| Formula | System | Method | Contrib. of named motion to band [%] |
|---|---|---|---|
| α-cristobalite SiO2(101) surface with 4.9 single silanol groups per nm² | band of the umbrella of CH3 bonded to C (mixed with the bend of CH bonded to two C and Ru; C-C stretch of CH bonded to two C and Ru; 2 modes per cell) at the reacting site before the step O-Ru(EtCp)* + N2H4 → O-Ru(NHNH2)* + EtCpH (earlier: Ru(EtCp)(dmpd) binds at O-H and loses dmpd as Hdmpd; dmpd = 2,4-dimethylpentadienyl), slab model with a cell area of 1.6 nm² | r²SCAN+rVV10 | 35 |